Ca3Cu2Si4 [C2/m]
functional: r²SCAN
free-carrier plasma energy without interband screening: 3.62 eV
lowest principal unscreened plasma frequency: 2.14 eV
lowest plasmon energy ħω_pl: 13.88 eV
opaque-surface solar absorptance α_sol: 56 %
visible transmittance T_vis at a film thickness of 10 nm: 36 %
hyperbolic window width: 0.00 eV

CrFeGaC [P3̄m1, #164]
functional: r²SCAN
ħω_p: 2.65 eV
v_F,rms: 4.79 ×10⁵ m/s
product of resistivity and mean free path: 36.1 ×10⁻¹⁶ Ω m²
lowest plasma frequency ω_p: 0.27 eV
max. plasma freq.: 3.23 eV
ρλ along the most favorable axis: 24.2 ×10⁻¹⁶ Ω m²

CsLiS [P4/nmm, #129]
functional: r2SCAN+rVV10
Li–S nearest-neighbor distance: 2.54 angstrom
Cs–S nearest-neighbor distance: 3.44 angstrom

CuMn₅Te₈ [F4̄3m, #216]
functional: r2SCAN+rVV10
bulk elastic modulus: 54 GPa

MgHfZrZn [P4mm, #99]
functional: r²SCAN
total m_s (with SOC): 0.16 μB per formula unit

H₂I₃ [Fdd2, #43]
functional: r2SCAN+rVV10
CIE L*: 65
CIELAB a*: 1
b* coordinate in CIELAB colour space: -1
chroma in the CIE L*a*b* colour space: 2

CaLaAlO4 [I4mm]
functional: r²SCAN
EFG V_zz (Ca): -2.33 ×10²¹ V/m²
electric field gradient asymmetry η at the calcium nucleus: 0.00
magnitude of the Ca quadrupole coupling constant: 2.30 MHz
Ca NQR frequency ν_NQR (highest line): 0.493 MHz
EFG V_zz (La): -12.5 ×10²¹ V/m²
electric field gradient asymmetry η at the lanthanum nucleus: 0.00

V₅Cr₄Ru [P4/mmm, #123]
functional: r²SCAN
ratio of absorption cross-section to particle volume for a small sphere suspended in water at wavelengths of 400 to 700 nm: 6.9 μm²/μm³
ratio of absorption cross-section to particle volume for a small sphere suspended in water at wavelengths of 700 to 1350 nm: 4.6 μm²/μm³